Simulation summary

Within r2SCAN with a full core hole, an O atom (neighbours Ga at 1.83 Å (which has 4 O), Ga at 1.83 Å (4 O), In at 2.28 Å (6 O)) in amorphous InGaZnO4 of low density (5.24 g/cm³) (defect-free, quenched sample 7, 1 eV broadening, energy scale calibrated to ZnO's measured peak) (remark: such values missed their lab check; a learned potential made the glass) is found to have an oxygen K-edge XAS onset (0.25 Mb cross-section threshold) of 532.15 eV, an O K-edge XAS centroid (528–548 eV) of 538.82 eV, an oxygen K-edge absorption peak energy (1st of 4 peaks) of 533.5 eV, an absorption peak position E_peak at the O K edge (peak 2 of 4) of 534.8 eV, an E_peak (O K-edge absorption, peak 3 of 4) of 538.9 eV and a photon energy of the 4th of 4 absorption maxima at the oxygen K edge of 543.2 eV.